First-principles data

formula; space group; case; method; result
Zr5Sb3I; P63/mcm; -; HSE; theoretical band gap 0.00 eV
Cd4Mg4Ba; I4/mmm; -; r2SCAN+rVV10; "width of the hyperbolic range of photon energy 0.00 eV; chroma C* 4; lightness L* 89; redness a* 1; yellowness b* 3; least plasma energy over polarisations 4.22 eV"
PdHg2F4; Immm; -; the Bethe-Salpeter equation (on r2SCAN's bands); "total oscillator strength of the first bright exciton 2.40 per nm³; height of the lowest singlet exciton above the lowest triplet 768.7 meV; best-polarised oscillator strength of the first bright exciton 7.2 per nm³; binding energy of the lowest singlet exciton by the Bethe-Salpeter equation 2.554 eV; height of the first bright exciton above the lowest singlet 2006 meV"
CdLa2H2; I4/mmm; -; rev-vdW-DF2; energy of formation -0.53 eV/atom
AlInPt2; I4/mcm; -; GGA-PBE; "density 13.00 g/cm³; energy above competing phases 174 meV/atom; cohesive energy 4.80 eV/atom; states at Fermi level 0.32 per eV per atom"
PdNb6As; Pm-3; -; GGA-PBEsol; volume 16.7 Å³/atom
K4S3Cl2; Pmc21; -; r2SCAN+rVV10; volume 28.3 Å³/atom
TcSc2H2; I4/mmm; -; r²SCAN; net moment 0.00 μB/atom
alpha-TeO2; P41212; temperature: 300, bands: hse06, carriers: holes, doping: 19; perturbation theory (r2SCAN); electronic permittivity, as AMSET was given it 5.0
Ti3ZrAs2; P4/mmm; -; r²SCAN; energy of formation -1.00 eV/atom
ZnCaSi; P63/mmc; -; r2SCAN+rVV10; "density 3.56 g/cm³; energy above competing phases -53 meV/atom; cohesive energy 3.44 eV/atom; states at Fermi level 0.13 per eV per atom"
MgSr2P2; Cmc21; -; r2SCAN, static, by perturbation theory; "largest static d for like polarisations 6.28 pm/V; powder-averaged static d 3.65 pm/V"
BeMgCl4; I-4; -; LDA; "depth of absorption at 30.4 nm by TDDFT 386.4 nm; depth of absorption at 58.4 nm by TDDFT 12.7 nm; reflectance at 30.4 nm by TDDFT 0.25 %; reflectance at 58.4 nm by TDDFT 7.6 %; depth of absorption at 30.4 nm over that at 58.4 nm 30.4"
CsPbBr3; P63/mmc; -; r2SCAN, of the electrons alone; "birefringence 0.106; refractive index 1.888"
Ti3FeTe6; P-31m; -; r²SCAN; net moment 0.19 μB/atom
KNH2; P21/m; -; the Bethe-Salpeter equation (on r2SCAN's bands); "binding energy of the lowest singlet exciton by the Bethe-Salpeter equation 0.961 eV; height of the first bright exciton above the lowest singlet 0.000 meV; separation of the lowest singlet from the first that isn't dark 0.000 meV; total oscillator strength of the first bright exciton 1.39 per nm³; best-polarised oscillator strength of the first bright exciton 4.2 per nm³; height of the lowest singlet exciton above the lowest triplet 253.3 meV"